Calculated properties

At the r2SCAN-D4//PBE0-D3(BJ) level, the gas-phase reaction MgCp2 + NH3 → MgCp(NH2) + CpH (remark: not checked against measurements) shows a ΔH_rxn at 298 K of 104.6 kJ/mol. At the ωB97M-V/SMD//B3LYP-D4 level, the second intermediate in the aqueous cleavage of the Ge-O bond of GeCl(OH)2-OGeH3 (a cluster model of GeO2) by F⁻ (3 further explicit waters, etchant at 1 mol/L, associative path; at this point: adduct) shows a WBI of the Ge–O bond to the leaving group of 0.63, an intrinsic atomic orbital partial charge on the central germanium atom of 1.61 e, an IAO atomic charge on the departing O atom of -0.93 e and a bond order (Wiberg) of the new Ge–F linkage of 0.50. At the HSE06-D3(BJ)//r2SCAN+rVV10 level, the reaction MoO2Cl* → MoO2* + Cl* (further dissociation; following MoO2Cl2 → MoO2Cl* + Cl*; the grafted Mo is bonded to two O of the surface) on bare (101) surface of anatase TiO₂ (cell cross-section 1.16 nm² parallel to the surface) (remark: not checked against measurements) shows an E_rxn of 0.13 eV and a ΔE_r to the product at the lowest-energy site found of -0.24 eV. According to DLPNO-CCSD(T)/CBS//B3LYP-D4 plus ωB97M-V/SMD solvation with no outer waters, the aqueous-phase displacement of H₂O from the [Zn(H₂O)₆]²⁺ ion by I⁻ to form [ZnI(H₂O)₅]⁺ (remark: the same calculation in ωB97M-V/SMD missed its lab check; the method's mean absolute error on like measurements is 9.5 log units) has a log10 of the association constant at 25 °C of 3.5. According to HSE06 on r2SCAN geometries, an H atom (neighbours Zn at 1.85 Å (which has 5 O), Zn at 1.86 Å (4 O); nearest O at 2.57 and 2.58 Å) with the most spin in its sphere at interstitial H (charge 0; as H on metal; nearest metals Zn at 1.9 Å, Zn at 1.9 Å, In at 2.8 Å, In at 3.0 Å and Ga at 3.2 Å) in amorphous In-Ga-Zn-O (In:Ga:Zn = 2:3:1) (remark: a learned potential made the glass; this form is never the stable one in HSE06) has a ¹H isotropic hyperfine parameter a of 899 MHz, a principal ¹H hyperfine coupling constant of least magnitude of 897 MHz, an A_mid(¹H) (hyperfine principal value of intermediate magnitude) of 898 MHz and a largest-magnitude principal value of the ¹H hyperfine tensor of 903 MHz. According to collision-limit rate theory on r2SCAN-D4//ωB97X-D3(BJ), the vapor-phase reaction of NiCl₂(TMEDA) with AlH(CH₃)₂ to form NiHCl(TMEDA) and Al(CH₃)₂Cl (tmeda: tetramethylethylenediamine) (remark: not checked against measurements; no saddle was found, and the real rate may be far lower; a ground state's spin is unsure) has an upper limit to log₁₀ k at 100 °C (high-pressure limit, k in cm³ molecule⁻¹ s⁻¹) of -9.5, an upper limit to log₁₀ k at 200 °C (high-pressure limit, k in cm³ molecule⁻¹ s⁻¹) of -9.5, an upper limit to log₁₀ k at 300 °C (high-pressure limit, k in cm³ molecule⁻¹ s⁻¹) of -9.4 and an upper limit to log₁₀ k at 400 °C (high-pressure limit, k in cm³ molecule⁻¹ s⁻¹) of -9.4. At the rev-vdW-DF2 level, the reaction SiOC(CH3)(CHC(CH3)(O))* → acac* + Si* on Si-terminated PtSi(011) (axes b < a < c) (acac: acetylacetonate) (remark: not checked against measurements) shows a reaction energy for separately adsorbed reactants and products of 0.41 eV. At the transition-state theory on HSE06-D3(BJ)//r2SCAN+rVV10 level, the reaction Ru(chd)(CO)3 → Ru(chd)(CO)2* + CO (neutral ligand's displacement; chd = 1,3-cyclohexadiene) on hydroxylated monoclinic HfO2(-111), with 2.3 terminal OH and 2.3 bridging OH per nm² (1.31 nm² cell) (remark: not checked against measurements) shows a common logarithm of the rate constant in s⁻¹ for the adsorbed reactant to cross the barrier at 100 °C of -4.5, a common logarithm of the rate constant in s⁻¹ for the adsorbed reactant to cross the barrier at 200 °C of -0.6, a common logarithm of the rate constant in s⁻¹ for the adsorbed reactant to cross the barrier at 300 °C of 1.9 and a common logarithm of the rate constant in s⁻¹ for the adsorbed reactant to cross the barrier at 400 °C of 3.7. According to HSE06, a carbon interstitial (Cᵢ) in 4H-SiC (most stable geometry for each charge state) (remark: not checked against measurements) has a hydrostatic strain-induced shift in formation energy for charge state q = +2 at ΔV/V = -1.5%, with E_F at the valence band maximum of 244 meV, a hydrostatic strain-induced shift in formation energy for charge state q = +2 at ΔV/V = +1.5%, with E_F at the valence band maximum of -237 meV, a strain-induced shift in formation energy under -2% in-plane biaxial strain on (001), q = +2, E_F = E_VBM of 747 meV, a strain-induced shift in formation energy under +2% in-plane biaxial strain on (001), q = +2, E_F = E_VBM of -455 meV, a change in defect formation energy at -1% strain under uniaxial stress along [100] for charge state +2, most favorable orientation, Fermi level at the VBM of 210 meV and a change in defect formation energy at +1% strain under uniaxial stress along [100] for charge state +2, most favorable orientation, Fermi level at the VBM of -80 meV. At the r2SCAN+rVV10 level, freestanding 1T-PtSe₂ monolayer with one Ti adatom (remark: the same atoms are lower as another defect; not checked against measurements) shows a formation energy in the 0 charge state from hcp Ti of -0.13 eV. According to r2SCAN with HSE06 band edges, an interstitial manganese atom (Mnᵢ) in β-Ga₂O₃ (remark: a lower state may be missing; less sure for a partly filled d or f shell; the host's gap may be too narrow) has a (+2/+1) charge transition level above the VBM of 3.64 eV and a (+2/+1) charge transition level below the CBM of 0.56 eV. At the RPBE//rev-vdW-DF2 level, the reaction 3 IrCl(CO)3(g) + 13/2 SiH3N(CH3)2(g) → Ir3Si5(s) + 13/2 CH3NCH2(g) + 3/2 SiCl2(g) + 9 CO(g) + 13 H2(g) (remark: this method missed its lab check, putting depositions too far uphill) shows a reaction energy (electronic) of 8.88 eV, a Gibbs free energy of reaction at 200 °C and 1 bar partial pressure of each gas of -5.48 eV, a Gibbs free energy of reaction at 300 °C and 1 bar partial pressure of each gas of -8.04 eV and a Gibbs free energy of reaction at 400 °C and 1 bar partial pressure of each gas of -10.61 eV.